First-principles data

With PBEsol, we obtain for the band of the N-C stretch of CH2 bonded to C and N (mixed with the C-C stretch of CH3 bonded to C; the lower in wavenumber of 2 such; one mode per cell) at the reacting site after the step Si-H* + Hf(NEtMe)4 → Si-Hf(NEtMe)3* + HNEtMe on dimerized Si(100) slab (2×1 reconstruction, one terminal H per dimer atom) (in-plane cell area of 1.2 nm²) (remark: the product may have lower forms) a bond length averaged over the stretching bonds of 1.452 Å.
Calculations on a vacancy of Y next to interstitial H in cubic Y2O3 (Ia-3) (charge -2, C1 symmetry, local vibrational mode: the highest of 3 found about its light atoms, mainly a stretch of O-H) with r2SCAN yield a deuterium isotopic shift Δν in the harmonic approximation (D substituted for the defect H) of -972.6 cm⁻¹, a harmonic isotopic frequency ratio ω_H/ωD (D substituted for the H atom of the defect) of 1.373 and a harmonic isotopic shift on replacing ¹⁶O with ¹⁸O at a site 0.97 Å from the defect's H of -11.8 cm⁻¹.
Calculations on an O atom (bonded to 2 In and 2 Zn at 2.02 to 2.10 Å) in amorphous 3:1:1 indium-gallium-zinc oxide (quenched sample no. 5, free of defects) with r²SCAN with semicore states (remark: such values missed their lab check; a learned potential made the glass) yield a ¹⁷O QCC (C_Q) of 2.19 MHz.
With r2SCAN, we obtain for orthorhombic hafnium oxide (HfO2) (Pca21) (polar orthorhombic cell, lattice parameters b < c < a, [010] uniaxial tension, remaining stresses fully relaxed) a ΔV/V0 at 1% tensile strain of 0.4 %, a ΔV/V0 at 2.5% tensile strain of 1.1 %, a ΔV/V0 at 5% tensile strain of 2.3 %, a ΔV/V0 at 7.5% tensile strain of 3.4 %, a ΔV/V0 at 10% tensile strain of 4.4 % and a ΔV/V0 at 12.5% tensile strain of 5.4 %.
With HSE06-D3(BJ)//r²SCAN+rVV10, we obtain for the etch step (*Ge)GeF3 + F2(g) → *GeF + GeF4(g) (F2 breaking the last Ge-Ge back bond; once the site has reacted with 2 F2) on (100) germanium with a 2×1 dimer reconstruction and every dimer atom singly F-terminated (simulation cell of 1.28 nm²) (remark: its k-points omit Γ, so the gap may be too wide) a calculated E_gap (thin slab, incl. surface states, before reaction) of 1.83 eV, an E_HOMO (slab, before reaction, vs. vacuum) of -7.80 eV and an energy of the lowest unoccupied state of the initial slab, referenced to vacuum of -5.98 eV.
With LAK on r²SCAN geometries, we obtain for an O atom (bonded to 3 In; to 4 In without the defect; 3.94 Å from the defect) at an O vacancy (charge 0; the missing O was bonded to 4 In; nearest metals In at 1.9 Å, In at 2.1 Å, In at 2.3 Å, In at 2.8 Å and In at 3.9 Å) in amorphous In2O3 (a-In2O3) (remark: such values missed their lab check; a learned potential made the glass; the structure isn't a minimum in HSE06; it may ionize in a larger cell) a ¹⁷O QCC (C_Q) of -4.11 MHz.
Calculations on an unsupported 5-cation-layer Hf0.5Zr0.5O2 (101) slab cleaved from the tetragonal P42/nmc phase (indexed with a = 3.6 Å, b = 3.6 Å, c = 5.2 Å, alternating Hf/Zr layers, no adsorbates) with one-shot HSE06 on r²SCAN+rVV10 orbitals and geometries (remark: not checked against measurements; it may have no barrier to the lower form; only metastable) yield an E_surf (mean of both faces) of 1.18 J/m2 and an energy measured from that of the bulk P21/c monoclinic structure of 457.9 meV per cation.
With RPBE//rev-vdW-DF2, we obtain for SiClN(C(CH3)(NCH(CH3)2))(CH(CH3)2) adsorbed on Ni/Si-terminated NiSi(010) (axes b < a < c) (remark: the same calculation in rev-vdW-DF2 missed its lab check; may include a sideways shift of the top layer, which this method favours) a formation energy referenced to gas-phase CH4, NH3, SiH4, HCl and H2 of 7.43 eV.